With DFT (PBE), we obtain for a neutral V_Ti center in NaSr2LaTi4O12 (#111) (periodic cell with 40 atoms) a net magnetic moment of the simulation cell (spin only) of 4 μB and a maximum site-projected spin moment of 0.397 μB.
With PBEsol+U, we obtain for a neutral V_Zn center (site 2 of 2) in Zn2SnGeN4 (#7) (periodic cell with 32 atoms) a net magnetic moment of the simulation cell (spin only) of 2 μB and a maximum site-projected spin moment of 0.294 μB.
With DFT-LDA, we obtain for a neutral N vacancy (site 1 of 2) in BN (P-6m2) (48-atom cell) (remark: doubtful: the moment doesn't fit the electron count, so bands are partly filled on this k-mesh) a net magnetic moment of the simulation cell (spin only) of 0.778 μB and a maximum site-projected spin moment of 0.136 μB.
With RPBE, we obtain for a neutral V_O center (5-fold site) in KLiMnO2 (#12) (periodic cell with 30 atoms) (remark: doubtful) a net magnetic moment of the simulation cell (spin only) of 30 μB.